Ni1 Ti2 V2 in I4/mmm | DFT-r2SCAN | states at the Fermi level 1.06 per eV per atom
Mg2Ag2Ga in C2/m | DFT-r2SCAN | states at the Fermi level 0.28 per eV per atom
Mn1 Ni3 Te8 in C2/m | r2SCAN+rVV10 | states at the Fermi level 0.49 per eV per atom
In1 La2 Mg3 Ni2 in Cm | DFT-r2SCAN | states at the Fermi level 0.43 per eV per atom